First-principles data

When Rh incorporated on the Ir sublattice in A15 IrV₃ in Pm-3n (1/8 substitution) is calculated with r2SCAN, the energy of substitution is 0.78 eV.
We ran r2SCAN on Ru substituting for Ir (site 1 of 3) in La2Ir4InGa3 in P-4m2 (25% Ru) and found that its unit-cell parameter a is 4.387 angstrom, its lattice parameter c is 10.25 angstrom, its average of the 4 shortest interatomic distances from the doping site is 2.492 angstrom and its relative change in mean atomic volume is 0.376 %.
We ran PBEsol on the (100) B₃C₂Gd₂ surface in Cmmm (thickness t = 8.5 Å) and found that its density of electronic states g(E) within roughly 0.2 eV on either side of the Fermi level is 0.418 states/eV per atom, its spin polarisation in the vicinity of the Fermi level is -9.98 % and its largest on-site spin moment is 6.958 Bohr magnetons.
We ran WC on the (001) Au₅Sn₄ surface in I4/m (thickness t = 8.1 Å) (remark: doubtful: it includes the strain energy of another functional's geometry) and found that its surface energy is 0.72 J/m2.
We ran HSE06 on AlCaGa₃ in I4mm and found that its calculated energy band gap is 0.00 eV.
When the (110) KSe₃Tl surface in Cmc2₁ (thickness t = 12.0 Å) is calculated with HISS+SOC, the ionization energy is 5.35 eV.
We ran HSE06 on a neutral native Se interstitial in Ge₃Se₅Sn₃Te in P3m1 (periodic cell with 36 atoms) and found that its calculated energy of the lowest unoccupied state relative to the highest occupied state is 0.070 eV.
When OS₇Sn₄ in R3m is calculated with MACE-MPA-0 (machine-learned potential), the mean atomic volume is 23.0 A^3/atom.
When the (010) AlBInSb₃ surface in Cm (thickness t = 6.2 Å) is calculated with LDA, the ionization energy is 4.97 eV.
When YFeF6 in Fm-3m is calculated with r2SCAN+rVV10, the magnetic moment is 0.62 μB per atom.
We ran LDA on Si substituting for Al in Pt3Al in I4/mcm (1 in 8) (remark: doubtful: it includes the strain energy of another functional's geometry) and found that its energy of substitution is 0.82 eV.
When the (111) surface of WMo in Fd-3m (3.6 Å film) is calculated with TM (remark: doubtful: it includes the strain energy of another functional's geometry), the surface energy is 4.06 J/m2.